DFT results

Formula, Symmetry, Case, Functional, Remark, Result
a-HfO₂/a-Al₂O₃ stack, -, O atom (bonded to 3 Hf at 2.08 to 2.27 Å; 2.4 Å from the defect's centre; 4.4 Å into the amorphous HfO2 from the interface) at an O vacancy (charge +2; 5.1 Å into the amorphous HfO2 from the interface) in a stack, r2SCAN ΔSCF on HSE06 geometries, atoms' shifts narrowly missed their lab check; one small model of the interface; includes a wider rearrangement of the stack, ΔBE(O 1s) vs. the interior mean of defect-free amorphous HfO₂ 0.34 eV
HfSiO₄, "I4₁/amd, no. 141", "La substitutional on Hf adjacent to a H interstitial defect, charge +2, spin 1, about C1 symmetry, nucleus: Hf with 8 O at 2.03 to 2.30 Å, 2.09 Å from the atom with the most spin", HSE06, the defect's images may have set the spin's place; the isotropic part lacks core polarization, isotropic hyperfine coupling constant of ¹⁷⁷Hf -8.98 MHz; axial part (A∥ − A_iso)/2 of the ¹⁷⁷Hf hyperfine tensor -0.31 MHz
"extra Ni atom in organosilicate glass (SiCOH), CH₂ bridge fraction 25%", -, averaged over the lowest-energy site in each cell, DD-PBE0 on r2SCAN geometries, not checked against measurements; the glass is a bond-switching model, (2+/+) level relative to the valence band maximum 2.64 eV; (+/−) level relative to the valence band maximum 5.54 eV
GaP, -, "Cd substitutional on Ga adjacent to an O substitutional on P, charge-state-specific ground-state geometry", r2SCAN, not checked against measurements, "relaxation volume in charge state 0 -8.5 Å3; dE_f/dε for biaxial strain in the (001) plane, tension positive, q = 0 54 meV/%; dE_f/dε for uniaxial stress ∥ [110] (ε > 0 in tension, q = 0, min. over orientations) 19 meV/%; maximum ∂E_form/∂ε over orientations, uniaxial tension along [110] with lateral relaxation, charge state 0 34 meV/%"
a single In adatom on Ir(111), -, unreacted with the surface, PBEsol, the same calculation in r2SCAN+rVV10 missed its lab check, energy required to remove the adatom from the surface to vacuum as a free atom 3.59 eV
Ni-site Cu in the Σ5 (210)/[001] symmetric tilt GB of NiAl with the CsCl structure, -, solute coverage of 2.73 nm⁻², PBEsol + Landauer transport, the same calculation in r2SCAN missed its lab check on pure metals' clean boundaries; may not be converged, solute-induced increase in specific grain boundary resistance 0.042 fΩ m²; area-specific resistance 0.825 fΩ m²; average electron reflection coefficient 45.8 %; Landauer–Büttiker conductance per unit area 0.5548 ×10¹⁵ S/m²
Pt(CH₃)₂(CO)₂* → Pt(CH₃)(CO)₂* + CH₃* on Pt(111), -, -, harmonic transition-state theory on RPBE//rev-vdW-DF2, -, log10 of the forward rate constant in s⁻¹ at 200 °C 2.6; log10 of the forward rate constant in s⁻¹ at 300 °C 4.4; log10 of the forward rate constant in s⁻¹ at 400 °C 5.6; log10 of the reactive uptake coefficient per gas-surface collision at T = 300 °C -4.7
activated complex through which HfHF₃ and SiH₄ exchange ligands in the gas phase to form HfH₂F₂ and SiH₃F, -, along the singlet reaction coordinate, ωB97X-D3(BJ), -, imaginary frequency magnitude 203 cm-1; Hf–Si distance for the extra bond between the two reactants 2.78 Å; Mayer bond order (MBO) of the additional Hf–Si bond linking the reactants 0.30; Hf–H distance for the extra bond between the two reactants 2.39 Å; Mayer bond order (MBO) of the additional Hf–H bond linking the reactants 0.14; Σq_Hirshfeld (atoms of reactant 1) -0.07 e
adsorbate-free CoSi₂(111) cut to expose an intact Si-Co-Si sandwich layer, -, "N atom (in C8H24N4Ta; bonded to 2 C and Ta, and to Si of the surface) of reacted Ta(NMe2)5 (split into C8H24N4Ta (on Co and Si) and C2H6N (on Si)), coverage 0.91 × 10¹⁴ cm⁻²", PBEsol ΔSCF on r2SCAN+rVV10 geometries, not checked against measurements; other products may be lower, "core-level N 1s binding-energy shift (relative to N bonded to 2 C and Ta in gaseous Ta(NMe2)5, a mean over 5 such atoms, after adding the adsorbate-free surface's work function) 1.08 eV"
interstitial H in amorphous In-Sn-Zn oxide (In:Sn:Zn = 3:1:2), -, mean over 3 sites with 2 In around the hydroxyl's O, HSE06, a learned potential made the glass; not checked against measurements, lowest barrier for a single proton hop to another O in the +1 charge state 0.69 eV
the aqueous cleavage of the Ge-N bond of GeF3-NH2 (a cluster model of the oxidised surface of a nitride of Ge) by HCl, -, "3 further explicit waters, etchant at 1 mol/L, its parts already together, associative path", LC-ωPBE-D3(BJ)/SMD//B3LYP-D4, "this method missed its lab check; in ωB97M-V/SMD it lies below a neighboring minimum, so is no barrier from that side", free energy of the hydrogen-transfer transition state TS2 with respect to the isolated reactants at 25 °C -26.8 kJ mol⁻¹
coherently strained Si₀.₇₅Ge₀.₂₅ on (001) silicon, -, Si atom (bonded to 3 Si at 2.34 to 2.43 Å; 2.1 Å from the defect's centre; 7.6 Å into the Si0.75Ge0.25 from the other interface) at a Si vacancy (charge -2; 7.6 Å into the Si0.75Ge0.25 from the interface) in a stack, HSE06 ΔSCF, atoms' shifts narrowly missed their lab check; one small model of the interface; the frozen core made Si's shifts 12% too large in test molecules, Si 2p core-level shift relative to the mean binding energy inside defect-free Si₀.₇₅Ge₀.₂₅ -0.91 eV